Compound  Method  Complexity factor of the holes in HSE06  Hole mass in HSE06, in the lightest direction [mₑ]  Hole mass in HSE06, in the heaviest direction [mₑ]  Least vertical distance from the holes' band to the next, near its edge, in HSE06 [eV]  Assured complexity factor of the holes in HSE06  Assured density-of-states mass of the holes in HSE06 [mₑ]
stannite CuZn2GaSe4  HSE06 hybrid DFT  1.0  0.59  0.76  0.01  1.0  0.70